Calculated properties

Within scalar-relativistic MP2, an isolated pair of neutral Ar and Ni atoms (lowest electronic state found, relative to the separate atoms) (remark: not checked against measurements; far from CCSD(T), as second order isn't enough) is found to have an interaction energy (1.3 Å apart) of 14.00 eV, an interaction energy (1.4 Å apart) of 7.755 eV, an interaction energy (1.5 Å apart) of 3.960 eV and an interaction energy (1.6 Å apart) of 1.992 eV.
pseudomorphic Ni/Cu(111) was studied in RPBE (remark: the same calculation in r2SCAN+rVV10 missed its lab check on wetting), where its energy per atom to add monolayer 1 from the unstrained bulk metal (negative if it wets) equals 0.26 eV, its energy per atom to add monolayer 2 from the unstrained bulk metal equals 0.03 eV, its energy per atom to add monolayer 3 from the unstrained bulk metal equals 0.02 eV, its change in surface energy from the first monolayer, against the bulk metal equals 0.71 J/m², its binding energy per atom of the first monolayer against free atoms (positive if bound) equals 3.88 eV and its energy per atom to bury the first monolayer under the substrate's top layer equals -0.19 eV.
self-trapped holes (a peroxide at charge +2) in amorphous Ga-Zn oxide (Ga:Zn = 1:1) (on atoms within a few Å of an O site at the top of the valence band, originally bonded to Zn at 1.90 Å, Zn at 1.91 Å, Zn at 1.93 Å) was studied in DD-PBE0 (remark: a learned potential made the glass; not checked against measurements, and a related check on crystals missed; a single hole may be bound too weakly; one site in one model), where its transition level below conduction band (+2/+1) equals 2.45 eV, its transition level below conduction band (+1/0) equals 3.07 eV, its transition level above valence band (+2/+1) equals 1.79 eV and its transition level above valence band (+1/0) equals 1.16 eV.
Within r2SCAN on HSE06 geometries, B on Si's site next to a vacancy of Si in zinc-blende SiGe (F-43m) (an ordered alloy, charge -1, spin 1, about Cs symmetry, nucleus: Si with 4 Ge at 2.40 to 2.41 Å, 6.19 Å from the atom with the most spin, mean of 2 alike) is found to have a net spin on the atom (in its Voronoi cell) of 0.018 electrons.
Within LAK on r2SCAN geometries, an H atom (of a hydroxyl; nearest O at 1.008 and 1.61 Å; its O has In at 2.08 Å (which has 5 O), In at 2.12 Å (5 O)) at interstitial H (charge -1; as a hydroxyl; nearest metals In at 2.6 Å, In at 2.6 Å, In at 2.8 Å, In at 2.9 Å and In at 3.0 Å) in a-InGaZnO (In:Ga:Zn = 10:1:1) (remark: such values missed their lab check, which had only other elements; a learned potential made the glass; it may ionize in a larger cell; metals trap two of the electrons, and in HSE06 such forms are almost never as stable as charge +1; includes a lasting rearrangement of the glass) is found to have a quadrupole coupling C_Q of ²H of 0.169 MHz and a field-gradient asymmetry η of 0.09.
Within GGA-PBEsol, the band of the Si-Si stretch of SiH3 bonded to Si (mixed with the motion of the slab's own bonds; 2 modes per cell) at the reacting site after the step Si2H6(g) → SiH3* + SiH3* (at an adatom and the nearest rest atom (bare Si and bare Si)) on clean Si(111)-2×2 with adatoms (in-plane cell area of 1.5 nm²) (remark: the product may have lower forms) is found to have a mean length of the stretching bonds of 2.348 Å.
gaseous RuCp(SiH3)(CO) (name: carbonyl(cyclopentadienyl)(silyl)ruthenium) was studied in PBE0-D3(BJ)//ωB97X-D3(BJ) (remark: not checked against measurements), where its vertical ionization energy equals 7.87 eV, its adiabatic ionization energy equals 7.19 eV, its vertical electron affinity equals 0.59 eV, its adiabatic electron affinity (the anion is rearranged) equals 1.33 eV and its anion vertical detachment energy (the anion is rearranged) equals 2.25 eV.
a 5-layer stack of WSe2 in AbA CaC AbA CaC AcA stacking (sites lettered from the bottom, anions in capitals) was studied in HSE06 on r2SCAN+rVV10 geometries (remark: not checked against measurements), where its valence band maximum relative to the vacuum above (at Γ) equals -5.220 eV, its share of the valence band maximum on layer 1 from the bottom equals 6 %, its share of the valence band maximum on layer 2 from the bottom equals 26 %, its share of the valence band maximum on layer 3 from the bottom equals 41 %, its share of the valence band maximum on layer 4 from the bottom equals 23 % and its share of the valence band maximum on layer 5 from the bottom equals 4 %.
gaseous TaCl5⁺ (doublet, cation of: tantalum pentachloride) was studied in ωB97X-D3(BJ), where its Hirshfeld charge on the Ta atom equals 0.67 e, its least positive Hirshfeld charge on one Cl atom equals 0.01 e, its most positive Hirshfeld charge on one Cl atom equals 0.12 e, its Hirshfeld spin population on the Ta atom equals 0.01, its lowest Hirshfeld spin population on one Cl atom equals 0.00 and its highest Hirshfeld spin population on one Cl atom equals 0.51.
Within LAK with a full core hole on r2SCAN geometries, a random O atom in a-InGaZnO (In:Ga:Zn = 5:1:3) (without defects) (remark: such values missed their lab check; a learned potential made the glass) is found to have an onset of the O K-edge absorption (where the cross-section reaches 0.25 Mb, with 1 eV broadening, calibrated to ZnO's measured peak, mean over the 3 sites where it's bonded to 2 In and 1 Zn) of 531.16 eV, an onset of the O K-edge absorption (where the cross-section reaches 0.25 Mb, with 1 eV broadening, calibrated to ZnO's measured peak, mean over the 7 sites where it's bonded to 2 In and 2 Zn) of 531.78 eV, an onset of the O K-edge absorption (where the cross-section reaches 0.25 Mb, with 1 eV broadening, calibrated to ZnO's measured peak, mean over the 4 sites where it's bonded to 3 In) of 531.24 eV, an onset of the O K-edge absorption (where the cross-section reaches 0.25 Mb, with 1 eV broadening, calibrated to ZnO's measured peak, mean over the 5 sites where it's bonded to 3 In and 1 Zn) of 531.57 eV, a centroid of the O K-edge absorption (over 528 to 548 eV, with 1 eV broadening, calibrated to ZnO's measured peak, mean over 32 sites) of 538.36 eV and a centroid of the O K-edge absorption (over 528 to 548 eV, with 1 eV broadening, calibrated to ZnO's measured peak, lowest of 32 sites) of 537.92 eV.
Within PBE0-D3(BJ)//ωB97X-D3(BJ), HfCl₃⁻ formation through loss of neutral NH₃ in DEA to gaseous HfCl₃(NH₃) (remark: not checked against measurements) is found to have a thermochemical threshold energy at 0 K of -0.18 eV.
H2O adsorbed on Co(0001), with a full layer of H in fcc hollows (coverage 1.19 per nm², intact) was studied in rev-vdW-DF2 (remark: not checked against measurements), where its adsorption energy (negative if bound) equals -0.12 eV.